[r²SCAN+rVV10] gaseous germanium tetrabromide (GeBr4), Br atom (bonded to Ge; one of 4 alike), one molecule in free space: length of the Br–Ge bond = 2.28 Å